First-principles data

| crystal | space group | system | functional | remark | surface energy σ [J m⁻²] |
|---|---|---|---|---|---|
| K2AgSbO4 | P4/mmm, no. 123 | (110) slab | r2SCAN | - | 0.71 |
| Cu4Si4As4SeS3 | R3m, no. 160 | (11-20) slab | r2SCAN | - | 0.68 |
| Pd5Tl3 | P-3m1, no. 164 | (10-10) slab | r2SCAN | perhaps lowered by a distortion | 0.84 |
| Ta2FeCo3Al2 | Pn-3m, no. 224 | (221) slab | r2SCAN | - | 3.00 |